Computed values

| Compound | Symmetry | System | Theory | Remark | Result |
|---|---|---|---|---|---|
| (HXe)(CN) | R3m | - | HSE | - | theoretical smallest direct gap 5.02 eV; theoretical electronic band gap E_g with SOC included 4.95 eV |
| ThZr6Ni7In3PbBi3 | R3, rhombohedral | temperature: 900, bands: hse06, doping: 19 | Boltzmann transport with scattering in proportion to the density of states (r²SCAN's bands fitted to HSE06's, with spin-orbit coupling) | - | n-type Seebeck coefficient S (10¹⁹ cm⁻³, 900 K, DOS-proportional scattering) -282 μV/K; p-type Seebeck coefficient S (10¹⁹ cm⁻³, 900 K, DOS-proportional scattering) -211 μV/K |
| Ca2BAsN4 | I-4, tetragonal | - | r²SCAN | - | bulk modulus 158 GPa |
| MgMnB24C4 | Imm2, orthorhombic | - | r²SCAN | - | theoretical electronic band gap 1.66 eV |
| (0001) LiTi5C4O2 surface | P-3m1, trigonal | - | r²SCAN | - | work function 1.42 eV |
| α-ThSi2-type LaSi2 | - | gap: HSE06 | an index that was given by hand | with an index that was given by hand | mask ΔBF between two pitches 15.5 nm; film thickness required to reach an optical density of 3 at 193 nm 51 nm; photomask dense-line image contrast 92.5 %; film refractive index at 193 nm 0.80; k_film(193 nm) 2.22 |
| Dy3PbB | Pm-3m, cubic | - | r²SCAN | - | calculated density 9.26 g/cm^3; E_compound − E_competing phases 35 meV per atom; DOS at E_F 0.25 per eV per atom |
| (112) Be2AsN3 surface | Imm2, orthorhombic | - | r²SCAN | may be polar | surface energy per unit area 1.95 J/m2 |
| Sb12SiO20 | I-4, tetragonal | - | HSE | - | theoretical smallest direct gap 4.11 eV; calculated density 4.43 g/cm^3; E_compound − E_competing phases 47 meV per atom |
| Ti5B12O26 | C2 | - | r²SCAN+U | - | calculated density 3.68 g/cm^3 |
| In2TiSe5 | P-1, triclinic | - | an optimally tuned hybrid with spin-orbit coupling | - | theoretical electronic band gap 0.96 eV |
| Cs3Nb3MoTe8 | P6_3/mmc, hexagonal | - | an independent-particle absorption spectrum (r²SCAN+rVV10, shifted to HSE06's gap) | - | theoretical offset of the absorption edge above E_g 0.42 eV; birefringence value (Δn) at λ = 589 nm 1.199; refractive index at 589 nm 4.26 |
| Cu3BSe4 | I-42m, tetragonal | - | r²SCAN | - | magnetization M 0.00 μB/atom |
| TlCu3In6GeTe13 | R3 | temperature: 300 | r²SCAN+rVV10 | - | c-axis phonon thermal conductivity κ_ph at T = 300 K (Boltzmann transport equation, r²SCAN meta-GGA) 0.26 W/m·K |
| AlSi7C7N | R3m | (10-11) surface | r²SCAN | may be polar | surface energy per unit area 3.63 J/m2 |
| InSnTaO6 | P321 | - | r²SCAN | - | average volume per atom 12.2 Å³ per atom |